Calculated properties

We ran DFT (PBE) on a neutral vacancy on the nitrogen sublattice in Hg2MgN2 (P-3m1, No. 164) (cell size N_atoms = 35) and found that its density of states within about 0.4 eV of the Fermi energy is 0.427 states/eV per atom.
When a neutral W vacancy in Tl2WCl6 (Fm-3m) (36-atom cell) is calculated with r2SCAN+SOC (remark: doubtful), the density of states within about 0.4 eV of the Fermi energy is 0.294 states/eV per atom.
When Al2Cu2Ti3 (I4mm, No. 107) is calculated with optB86b-vdW, the density of states within about 0.4 eV of the Fermi energy is 0.711 states/eV per atom.
When a neutral tellurium antisite on the molybdenum site (next to 2 Mo, 1 Se and 5 Te) in a sheet of Mo4SSeTe6 (cell size N_atoms = 24) is calculated with r2SCAN meta-GGA, the density of states within about 0.4 eV of the Fermi energy is 0.360 states/eV per atom.
We ran r2SCAN+rVV10 on a neutral Si vacancy (site 3 of 3) in SnSi3Ge4 (P3m1) (32-atom cell) and found that its density of states within about 0.4 eV of the Fermi energy is 0.159 states/eV per atom.
When substitutional phosphorus on the sulfur site (next to 3 W) in NbS4W (P-6m2, No. 187) (25% P doping) is calculated with DFT-LDA, the density of states within about 0.4 eV of the Fermi energy is 0.174 states/eV per atom.
We ran PBE+SOC on Cu2SSe (P3m1, No. 156) and found that its density of states within about 0.4 eV of the Fermi energy is 0.357 states/eV per atom.
When a neutral vacancy on the tungsten sublattice in Ta3W2 (Fmmm, No. 69) (cell size N_atoms = 35) is calculated with r2SCAN+D3(BJ)-ATM, the density of states within about 0.4 eV of the Fermi energy is 0.914 states/eV per atom.
When RuNi (R-3m) is calculated with rSCAN, the density of states within about 0.4 eV of the Fermi energy is 1.332 states/eV per atom.
When a neutral vacancy on the nickel sublattice in Be3Ni (I4/mmm, No. 139) (cell size N_atoms = 36) is calculated with DFT (PBEsol), the density of states within about 0.4 eV of the Fermi energy is 0.258 states/eV per atom.
When LiRh2Si2 (P4/mbm, No. 127) is calculated with DFT (PBEsol), the density of states within about 0.4 eV of the Fermi energy is 0.255 states/eV per atom.
When substitutional boron on the carbon site in orthorhombic CMo2 (25% B doping) is calculated with DFT (PBEsol), the density of states within about 0.4 eV of the Fermi energy is 0.540 states/eV per atom.
We ran PBE+D3(BJ) on a neutral vacancy on the silicon sublattice (site 2 of 3) in C3Ge2Si5 (Cm, No. 8) (cell size N_atoms = 30) and found that its density of states within about 0.4 eV of the Fermi energy is 0.131 states/eV per atom.
We ran r2SCAN meta-GGA on neutral oxygen at an interstitial site in AlB2-type B2Y (cell size N_atoms = 24) and found that its density of states within about 0.4 eV of the Fermi energy is 0.253 states/eV per atom.
We ran r2SCAN meta-GGA on a neutral vacancy on the titanium sublattice in C2NbTi (P4/mmm, No. 123) (cell size N_atoms = 32) and found that its density of states within about 0.4 eV of the Fermi energy is 0.251 states/eV per atom.
We ran DFT (PBEsol) on substitutional germanium on the silicon site in 3R-CaSi2 (R-3m, No. 166) (-1.2% biaxial strain in the (0001) plane, 1/32 doping) (remark: doubtful) and found that its density of states within about 0.4 eV of the Fermi energy is 0.225 states/eV per atom.
We ran DFT (PBE) on a neutral vacancy on the indium sublattice (next to 3 Pb) in GaIn2PbSr2 (P3m1, No. 156) (cell size N_atoms = 24) and found that its density of states within about 0.4 eV of the Fermi energy is 0.502 states/eV per atom.
We ran rev-vdW-DF2 on NbSe2Te2W (P3m1, No. 156) and found that its density of states within about 0.4 eV of the Fermi energy is 0.463 states/eV per atom.
We ran rVV10 on substitutional selenium on the phosphorus site in antifluorite Ir2P (1 of 8 replaced) and found that its density of states within about 0.4 eV of the Fermi energy is 0.323 states/eV per atom.
When a neutral niobium antisite on the tungsten site in MoNbSe8W2 (P-6m2, No. 187) (cell size N_atoms = 36) is calculated with rev-vdW-DF2, the density of states within about 0.4 eV of the Fermi energy is 0.351 states/eV per atom.
When substitutional aluminum on the nickel site (site 2 of 3) in Co4Ni3Si4V (Pm, No. 6) (1 of 6 replaced) is calculated with DFT (PBE), the density of states within about 0.4 eV of the Fermi energy is 0.752 states/eV per atom.
When substitutional silicon on the aluminum site in Al2LiRh (Fm-3m, No. 225) (1 of 16 replaced) is calculated with BLYP, the density of states within about 0.4 eV of the Fermi energy is 0.358 states/eV per atom.
We ran DFT (PBE) on a two-dimensional structure of Nb2PdSe6 and found that its density of states within about 0.4 eV of the Fermi energy is 0.222 states/eV per atom.
We ran r2SCAN+D3(BJ)-ATM on substitutional niobium on the tantalum site in CNTaTi (R3m, No. 160) (1 of 7 replaced) and found that its density of states within about 0.4 eV of the Fermi energy is 0.314 states/eV per atom.
We ran r2SCAN meta-GGA on MoN3W2 (P1, No. 1) and found that its density of states within about 0.4 eV of the Fermi energy is 0.526 states/eV per atom.
We ran r2SCAN meta-GGA on substitutional bismuth on the tin site (next to 4 Sn) in GeSiSn2 (P3m1, No. 156) (6.25% Bi doping) and found that its density of states within about 0.4 eV of the Fermi energy is 0.169 states/eV per atom.
We ran r2SCAN+rVV10 on S8SnZr3 (P-3m1, No. 164) and found that its density of states within about 0.4 eV of the Fermi energy is 0.062 states/eV per atom.
When CGeSi4Sn2 (Cm, No. 8) is calculated with r2SCAN meta-GGA, the density of states within about 0.4 eV of the Fermi energy is 0.102 states/eV per atom and the excess enthalpy over a mechanical mixture of Cm Si2GeSn and Cm Si2CSn is 4.081 meV/atom.
We ran PW91 on substitutional aluminum on the silicon site in Ni2Si2Y (I4/mmm, No. 139) (1 of 10 replaced) and found that its density of states within about 0.4 eV of the Fermi energy is 0.613 states/eV per atom.
When Hf2Se3Te (P-3m1, No. 164) is calculated with PBE+D3(BJ), the density of states within about 0.4 eV of the Fermi energy is 0.159 states/eV per atom.
We ran DFT (PBEsol) on Al3Ni5Zn2 (P4/mmm, No. 123) and found that its density of states within about 0.4 eV of the Fermi energy is 0.490 states/eV per atom.
We ran r2SCAN meta-GGA on a neutral C-on-Si antisite in Ti3C2Si (P63/mmc) (48-atom cell) and found that its density of states within about 0.4 eV of the Fermi energy is 0.300 states/eV per atom.